Computed values

Formula  Space group  Case  Theory  Remark  Result
rubidium nickel tribromide(112̄0) slab  P6₃/mmc  film thickness 10.9 Å  PBEsol  not the ground state  surface energy σ 0.2 J m⁻²
1T-titanium disulfide  P3̄m1  bromine atom occupying a sulfur lattice site, 5.56% Br substitution  rVV10  -  density of states N(E) averaged over approximately E_F ± 0.4 eV 0.443 states/eV per atom
V₅S₄  I4/m  nickel atom occupying a vanadium lattice site (7-fold site), 1/15 substitution  r2SCAN  -  density of states N(E) averaged over approximately E_F ± 0.4 eV 0.567 states/eV per atom
ThCrS₃(100) slab  Pnma  film thickness 3.5 Å  PBEsol  not the ground state  ionization potential 5.2 eV
Sr₂ZnO₂I₂  I4/mmm  2D sheet, 1L  rVV10  -  E_vac − E_CBM 4.0 eV
Ga₃Al₄P₂As₅  R3m  tin atom occupying an arsenic lattice site (site 1 of 5), 1/15 substitution  LDA  doubtful: it includes the strain energy of another functional's geometry  ΔE_sub 1.5 eV
Ba2Sr7  P-3m1  neutral Ba vacancy, 36-atom cell, Ba-rich  r2SCAN  -  ΔE_f 0.9 eV
ZrNi5As  P4/mmm  neutral Ni-on-Zr antisite, 28-atom cell, from the pure elements  HSE06  doubtful: it includes the strain energy of another functional's geometry  ΔE_f 1.9 eV